{"formula": "Si(100)-2×1 saturated with one OH and one H per dimer (OH groups aligned on one side of the row)", "case": "band of the Si-O stretch of OH bonded to Si (4 modes per cell), in-plane cell area of 1.2 nm²", "xc": "r2SCAN+rVV10", "intensity-weighted average harmonic wavenumber [cm-1]": 829, "harmonic wavenumber ν̃ of the deuterated analogue (D instead of H) [cm-1]": 837}
{"formula": "a-SiO₂ with 4.1 surface OH sites per nm²", "case": "band of the C-H stretch of CH bonded to two C and Hf (5 modes per cell) at the reacting site before the step O-H* + O-Hf(C5H5)(NMe2)2* → (O)2Hf(C5H5)(NMe2)* + HNMe2 (earlier: HfCp(NMe2)3 binds at O-H and loses NMe2 as HNMe2), in-plane cell area of 1.5 nm²", "xc": "r2SCAN+rVV10", "remark": "such values missed their lab check in r2SCAN+rVV10; one small patch, and a learned potential made the glass", "intensity-weighted average harmonic wavenumber [cm-1]": 3226, "anharmonic vibrational frequency in the Morse approximation [cm-1]": 3102, "harmonic wavenumber ν̃ of the deuterated analogue (D instead of H) [cm-1]": 2395}